DFT results

the MgHg<sub>2</sub>Zn<sub>3</sub>O<sub>6</sub>(100) surface (C2) (5.1 Å thin film) was studied in PET-MAD-S 1.6+D3(BJ) (machine-learned potential), where its γ<sub>surf</sub> equals 0.85 J/m2.
Within DFT (PBEsol), the CaMgH<sub>4</sub>(100) surface (P2<sub>1</sub>/m) (11.5 Å thin film) (remark: doubtful: it includes the strain energy of another functional's geometry) is found to have a γ<sub>surf</sub> of 0.89 J/m2.
Within PW91, the C49 titanium disilicide(110) surface (10.3 Å thin film) (remark: doubtful: it includes the strain energy of another functional's geometry) is found to have a γ<sub>surf</sub> of 1.80 J/m2.
the NbPt<sub>2</sub>Al<sub>3</sub>(110) surface (Pmc2<sub>1</sub>) (3.7 Å thin film) was studied in DFT (r2SCAN) (remark: doubtful: it includes the strain energy of another functional's geometry), where its γ<sub>surf</sub> equals 1.75 J/m2.